Calculated properties

rhombohedral AsN9 (R-3, rhombohedral) | DFT (LDA) | hole effective mass (harmonic mean over directions): 3.362 m_e
orthorhombic arsenic trisulfide (Pnma, orthorhombic) | r2SCAN+rVV10 (remark: doubtful) | hole effective mass (harmonic mean over directions): 0.843 m_e
Na2BePbP2 (P3m1) | DFT (LDA) (remark: doubtful: the gap is so narrow that the bands may be inverted) | hole effective mass (harmonic mean over directions): 0.263 m_e
monoclinic Cu2ZnGa2S5 (Cm, monoclinic), (010) in-plane biaxial strain of +1.2% | DFT-PBEsol | hole effective mass (harmonic mean over directions): 0.690 m_e | E_strain: 2.410 meV atom⁻¹ | average in-plane stress (tensile positive): 1.828 GPa
β-cristobalite silica (I-42d, tetragonal), (100) in-plane biaxial strain of +1.2% | SCAN+rVV10 | hole effective mass (harmonic mean over directions): 3.241 m_e | E_strain: 1.110 meV atom⁻¹ | average in-plane stress (tensile positive): 1.315 GPa
monoclinic NaAlSiO4 (C2, monoclinic) | revTPSS (remark: doubtful) | hole effective mass (harmonic mean over directions): 7.783 m_e
rhombohedral CS14 (R-3m, rhombohedral), under 1.5 GPa pressure | rev-vdW-DF2 | hole effective mass (harmonic mean over directions): 3.063 m_e
Ga2Al2NP3 (Cm), +2% biaxial strain in the (100) plane, other dimensions held | DFT (LDA) | hole effective mass (harmonic mean over directions): 0.230 m_e
tetragonal Zn2PbSe4 (I-4, tetragonal) | DFT (r2SCAN) | hole effective mass (harmonic mean over directions): 0.174 m_e
Cs5AuO2Te (P4/mmm), +0.75% uniaxial strain along [001] | DFT-PBEsol (remark: doubtful) | hole effective mass (harmonic mean over directions): 1.681 m_e
trigonal Sn3S2Se4 (P3m1, trigonal) | rev-vdW-DF2 | hole effective mass (harmonic mean over directions): 0.634 m_e | energy per atom referenced to the P-3m1-ordered phase with 33% unlike pairs: -0.300 meV atom⁻¹
W2MoSe6 (P-6m2), +1.5% biaxial strain in the (0001) plane | GFN1-xTB (tight binding) (remark: doubtful: it relaxed to a cell whose proportions differ from the given one's by over 8%) | hole effective mass (harmonic mean over directions): 0.703 m_e | E_strain: 4.858 meV atom⁻¹ | average in-plane stress (tensile positive): 2.566 GPa
triclinic Mg3ZnTi2Si2O12 (P1, triclinic) | DFT-PBEsol (remark: doubtful) | hole effective mass (harmonic mean over directions): 4.557 m_e
C12H12N2Se2 (P-1) | r2SCAN+D3(BJ) (remark: doubtful) | hole effective mass (harmonic mean over directions): 1.886 m_e
rhombohedral NaLuAg2Cl6 (R3, rhombohedral), under 6 GPa pressure | HLE17 (remark: doubtful) | hole effective mass (harmonic mean over directions): 1.619 m_e
R-Nb2O5 (C2/m), +2.4% uniaxial strain along [001], other dimensions held | GLLB-SC (remark: doubtful) | hole effective mass (harmonic mean over directions): 2.778 m_e
rhombohedral ScLuO3 (R-3c, rhombohedral), same cell size and shape as YLuO3 | SCAN | hole effective mass (harmonic mean over directions): 0.830 m_e
tetragonal Ga2TeSe4 (I4/m, tetragonal), uniaxial strain ∥ [001]: +1% | DFT-PBEsol | hole effective mass (harmonic mean over directions): 0.987 m_e | E_strain: 0.528 meV atom⁻¹ | uniaxial tensile stress (negative in compression): 0.800 GPa
monoclinic silicon tetrabromide (C2/c, monoclinic), under 8 GPa pressure | mBEEF (remark: doubtful) | hole effective mass (harmonic mean over directions): 1.344 m_e
triclinic Cu2ZnSnO4 (P-1, triclinic), P-1 atomic arrangement | DFT (r2SCAN) (remark: doubtful) | hole effective mass (harmonic mean over directions): 2.570 m_e
monoclinic Cd5Be3S7Te (Cm, monoclinic), uniaxial strain ∥ [010]: -3% | DFT-PBEsol | hole effective mass (harmonic mean over directions): 0.495 m_e | E_strain: 4.411 meV atom⁻¹ | uniaxial tensile stress (negative in compression): -2.126 GPa
LiCN (Pnma), +2.4% shear strain between [001] and [010] | TM (remark: doubtful) | hole effective mass (harmonic mean over directions): 5.184 m_e
trigonal CsAlSe2O8 (P-3m1, trigonal), under 8 GPa pressure | GLLB-SC | hole effective mass (harmonic mean over directions): 2.647 m_e
orthorhombic indium vanadate (Cmcm, orthorhombic), (001) in-plane biaxial strain of +3% | AM05 | hole effective mass (harmonic mean over directions): 2.031 m_e